Calculated properties

* monoclinic BaAgAsTe₃ (space group P2₁/m), (110) surface plane, d_slab = 7.8 Å: r2SCAN surface energy γ 0.26 J/m^2
* Ta4CN3 (space group P-6m2): revTPSS density of electronic states g(E) within roughly 0.4 eV on either side of the Fermi level 0.359 states/eV per atom
* Sn2Ge2Si9C (space group Cm): HISS E_mix (ref. Ge₄Si₉C and Sn₄Si₉C, both Cm) 11.26 meV atom⁻¹
* orthorhombic Fe₃Pt₄Ni (space group Pmma), Cu_Fe center (site 2 of 3), 1 of 12 replaced: BLYP spin polarization near E_F -46.55 %, total spin moment per cell 41.75 μB, maximum local spin moment 3.045 μB
* CaAg2Cu9 (space group C2/m), neutral Ag-on-Cu antisite (site 1 of 3), 36-atom cell, from the pure elements: PET-MAD-S 1.6 (machine-learned potential) formation energy E_f 0.43 eV
* LiCrBr₄, V_Cr⁰ center in a sheet, 36 atoms per supercell: r2SCAN electron affinity χ 6.94 eV
* monoclinic In₂TiF₆ (space group C2/m), (010) surface plane, d_slab = 15.0 Å: HSEsol electron affinity χ 4.23 eV
* rhombohedral Mn₃Ga₄ (space group R3̄m), (0001) surface plane, d_slab = 19.5 Å: HISS calculated bandgap 0.00 eV
* Cd3ZnSTe3 (space group R3m), (11-20) surface, 8.8 Å film: HSE06 VBM depth below vacuum 5.93 eV
* trigonal V₂Fe (space group P3̄m1), (101̄0) surface plane, d_slab = 14.0 Å: PBEsol calculated bandgap 0.00 eV
* Ba2InO3F (space group P4/nmm): r2SCAN V/N 17.4 Å3/atom
* tetragonal SrPdSb (space group I4₁md): SevenNet-l3i5 (machine-learned potential) (remark: without LO-TO splitting) highest optical phonon frequency at Γ 154 cm-1
* La5Cu4Zn (space group P4/mmm), (101) surface, 10.6 Å film: PBEsol surface energy γ 1.12 J/m^2
* orthorhombic MnCoO₄ (space group Imma), Fe_Mn center, 1 of 4 replaced: r2SCAN density of electronic states g(E) within roughly 0.4 eV on either side of the Fermi level 0.311 states/eV per atom, spin polarization near E_F -78.67 %, total spin moment per cell 15 μB, maximum local spin moment 2.644 μB
* rhombohedral InAlTe₃ (space group R3m): r2SCAN+rVV10 cell parameter a 4.129 Å, c 29.53 Å
* orthorhombic VCoGe (space group Pnma), (100) surface plane, d_slab = 6.0 Å: r2SCAN density of electronic states g(E) within roughly 0.2 eV on either side of the Fermi level 0.705 states/eV per atom
* tetragonal Au₃Ag (space group I4/mmm), (100) surface plane, d_slab = 8.1 Å: HSE06 (remark: doubtful: it includes the strain energy of another functional's geometry) surface energy γ 0.95 J/m^2
* monoclinic Ga₂AlP₃ (space group Cm), Alᵢ⁰ center, 36-atom cell, chemical potentials of the pure elements: r2SCAN+D3(BJ) (remark: doubtful: it includes the strain energy of another functional's geometry) formation energy E_f 4.24 eV
* rhombohedral SrAgBi (space group R3̄m), (112̄0) surface plane, d_slab = 7.5 Å: PBEsol workfunction 3.74 eV
* monoclinic Sb₅Se₅S₂ (space group C2/m): BEEF-vdW density of electronic states g(E) within roughly 0.4 eV on either side of the Fermi level 0.307 states/eV per atom
* orthorhombic Ti₂ZnGe₃ (space group Amm2), (010) surface plane, d_slab = 3.7 Å: AM05 workfunction 4.08 eV
* Ti3PtC2 (space group P63/mmc), N substituting for C, 1 in 16: r2SCAN density of electronic states g(E) within roughly 0.4 eV on either side of the Fermi level 0.521 states/eV per atom
* orthorhombic Ba₄AgZn₃ (space group Pmm2): r2SCAN density of electronic states g(E) within roughly 0.4 eV on either side of the Fermi level 0.917 states/eV per atom
* trigonal InMnVF₆ (space group P312), Mnᵢ⁰ center, 27 atoms per supercell: r2SCAN total spin moment per cell 28 μB, maximum local spin moment 4.504 μB
* In5PAs4 (space group Imm2), (010) surface, 10.7 Å film: r2SCAN calculated direct band gap 1.067 eV
* tetragonal Mg₃IrAu₂ (space group P4/mmm): HSE06 (remark: doubtful: it includes the strain energy of another functional's geometry) ΔH_f -0.53 eV atom⁻¹
* orthorhombic Hf₃SiC (space group Cmcm): BEEF-vdW density of electronic states g(E) within roughly 0.2 eV on either side of the Fermi level 0.515 states/eV per atom
* cubic W₄AlSe₈ (space group F4̄3m), Br_Se center (4-fold site), 1 of 16 replaced: PBEsol (remark: doubtful: the cells may differ in a second way, such as a distortion that only some of them made, so their differences needn't come from the stated change) density of electronic states g(E) within roughly 0.4 eV on either side of the Fermi level 0.465 states/eV per atom
* rhombohedral NbNi₃ (space group R3̄m): r2SCAN ΔH_f -0.24 eV atom⁻¹; vs measured: NbNi3 (δ): formation enthalpy = -130 kJ/mol
* trigonal CsCaSbCl₆ (space group P312), (112̄0) surface plane, d_slab = 14.0 Å: BLYP VBM depth below vacuum 6.52 eV
* rhombohedral chromium disulfide (space group R3m), 2D form, 3 ML: PET-MAD-S 1.6+D3(BJ) (machine-learned potential) cleavage energy E_cl 0.43 J/m^2
* trigonal CdGeTeO₆ (space group P312): HSE06 calculated largest energy gap near the Fermi level 3.738 eV, calculated HOMO-LUMO gap 3.738 eV